{"compound": "Bi₂YLi₃", "space_group": "P-3m1", "system": "holes", "method": "HSE06+SOC", "absolute Seebeck coefficient S(T = 900 K) at doping level N = 1e+18 cm⁻³ [μV K⁻¹]": -23, "absolute Seebeck coefficient S(T = 900 K) at doping level N = 1e+19 cm⁻³ [μV K⁻¹]": -21, "absolute Seebeck coefficient S(T = 900 K) at doping level N = 1e+20 cm⁻³ [μV K⁻¹]": 1, "absolute Seebeck coefficient S(T = 900 K) at doping level N = 1e+21 cm⁻³ [μV K⁻¹]": 40}
{"compound": "Cd₅B₃O₉F", "space_group": "Cm", "system": "electrons", "method": "r2SCAN+SOC", "absolute Seebeck coefficient S(T = 600 K) at doping level N = 1e+18 cm⁻³ [μV K⁻¹]": -462, "absolute Seebeck coefficient S(T = 600 K) at doping level N = 1e+19 cm⁻³ [μV K⁻¹]": -268, "absolute Seebeck coefficient S(T = 600 K) at doping level N = 1e+20 cm⁻³ [μV K⁻¹]": -102}
{"compound": "PrBi2O4Br", "space_group": "P4/mmm", "system": "holes", "method": "HSE", "absolute Seebeck coefficient S(T = 300 K) at doping level N = 1e+18 cm⁻³ [μV K⁻¹]": 567, "absolute Seebeck coefficient S(T = 300 K) at doping level N = 1e+19 cm⁻³ [μV K⁻¹]": 370, "absolute Seebeck coefficient S(T = 300 K) at doping level N = 1e+20 cm⁻³ [μV K⁻¹]": 184, "absolute Seebeck coefficient S(T = 300 K) at doping level N = 1e+21 cm⁻³ [μV K⁻¹]": 65}
{"compound": "KEuIrH6", "space_group": "F-43m", "method": "r²SCAN", "K RMS displacement per axis at 298 K [Å]": 0.109, "Eu RMS displacement per axis at 298 K [Å]": 0.101, "Ir RMS displacement per axis at 298 K [Å]": 0.088, "H RMS displacement per axis at 298 K [Å]": 0.165}